Calculated properties

Task: estimate the r²SCAN result for Ru2AlGe in Fm-3m, #225.
Answer: bulk modulus 234 GPa

Q: What does r²SCAN give for Ti3WC4 in Cmmm, #65?
A: The bulk modulus is 296 GPa.

Task: estimate the r²SCAN+rVV10 result for Ir2GaAs in Pmn21, #31.
Answer: bulk modulus 192 GPa

Q: What does r²SCAN give for Mg2Zr3N5 in P63/mmc, #194?
A: The bulk modulus is 201 GPa.

Task: estimate the r²SCAN+rVV10 result for Ag2GeTeS2 in Imm2.
Answer: bulk modulus 56 GPa

Q: What does r²SCAN+rVV10 give for MgScSi2Te6 in R3, #146?
A: The bulk modulus is 31 GPa.

Task: estimate the r²SCAN+U+rVV10 result for NaNi3O6 in C2/m.
Answer: bulk modulus 79 GPa

Task: estimate the r²SCAN result for Ni3ZnGaAl in Amm2, #38.
Answer: bulk modulus 173 GPa

Q: What does r²SCAN give for Pb3Ru3O10 in I41/amd, #141?
A: The bulk modulus is 149 GPa.

Task: estimate the r²SCAN result for Mo3CoGe8 in C2/m, #12.
Answer: bulk modulus 153 GPa

Task: estimate the PBEsol result for Al4Mo5ReN12 in Amm2, #38.
Answer: bulk modulus 281 GPa

Q: What does r²SCAN give for Sr3Ce2O6 in C2/m?
A: The bulk modulus is 80 GPa.

Q: What does r²SCAN give for WMoC in P31m, #157?
A: The bulk modulus is 333 GPa.

Q: What does r²SCAN give for Re2FeNi12Ir8B6 in Fm-3m?
A: The bulk modulus is 287 GPa.

Q: What does r²SCAN+rVV10 give for ordered Ge0.2Si0.8C in P21, #4?
A: The bulk modulus is 223 GPa.

Q: What does r²SCAN give for full-Heusler Fe2NbAl in Fm-3m, #225?
A: The bulk modulus is 225 GPa.

Q: What does r²SCAN+D4 give for Al2Ge2Te5 in P-3m1, #164?
A: The bulk modulus is 29 GPa.

Task: estimate the r²SCAN result for Ba4Ge3O10 in C2/c, #15.
Answer: bulk modulus 58 GPa

Task: estimate the r²SCAN result for BeCoAlO4 in P4122.
Answer: bulk modulus 237 GPa

Q: What does r²SCAN give for HgBe3Te4 in I-42m, #121?
A: The bulk modulus is 54 GPa.

Task: estimate the r²SCAN result for Y7Ni22 in Fm-3m, #225.
Answer: bulk modulus 129 GPa

Q: What does r²SCAN give for Li2HgAl2S5 in C2?
A: The bulk modulus is 48 GPa.

Q: What does r²SCAN give for Ta9As2S6 in P-62m, #189?
A: The bulk modulus is 117 GPa.

Task: estimate the r²SCAN result for ordered Zr0.0625Ti0.9375O2 in I-4m2, #119.
Answer: bulk modulus 197 GPa

Task: estimate the r²SCAN result for RhGe in Pnma, #62.
Answer: bulk modulus 167 GPa

Task: estimate the r²SCAN result for MgTi6Ru7 in R-3.
Answer: bulk modulus 217 GPa

Q: What does r²SCAN give for BaHf8C4O8 in P-3m1, #164?
A: The bulk modulus is 104 GPa.

Task: estimate the r²SCAN result for Ta7PtB8 in Pmmm, #47.
Answer: bulk modulus 301 GPa

Task: estimate the r²SCAN+rVV10 result for Ba2As in P-3m1.
Answer: bulk modulus 13 GPa

Task: estimate the r²SCAN result for Y4GaSe3 in Pm-3m.
Answer: bulk modulus 77 GPa

Task: estimate the r²SCAN result for Ti5B6 in Cmmm, #65.
Answer: bulk modulus 226 GPa

Q: What does r²SCAN+U+rVV10 give for CaCuSe4O10 in P-1, #2?
A: The bulk modulus is 25 GPa.